According to transition-state theory on r2SCAN-D4//ωB97M-V, the gas-phase reaction Zr(OMe)3(OEt) → ZrH(OMe)3 + MeCHO (remark: not checked against measurements; the saddle lies below the separated products) has a log10 of the HPL rate constant k∞ in s⁻¹ at 200 °C of -9.0, a log10 of the HPL rate constant k∞ in s⁻¹ at 300 °C of -5.1 and a log10 of the HPL rate constant k∞ in s⁻¹ at 400 °C of -2.3. According to ωB97M-V//r2SCAN+rVV10, the reaction O-[C4H12NSi]* + Ru(EtCp)2 → O-Ru(EtCp)* + [C4H12NSi]EtCp (Ru(EtCp)2 = bis(ethylcyclopentadienyl)ruthenium) at a full inhibitor layer of bis(dimethylamino)dimethylsilane (bound by SiMe2(NMe2)2 + H* → SiC4H12N* + C2H7N; 2.1 per nm²) on OH-terminated amorphous SiO$_2$ (4.1 OH nm⁻²) (cell footprint 1.45 nm²) (remark: not checked against measurements; from a constrained structure, not a true saddle; one patch of a glass that a learned potential made; the slab has a lower form) has an E$_{TS}$ − E(separated reactants) of 3.39 eV and a transition-state energy relative to the adsorbed state of 4.31 eV.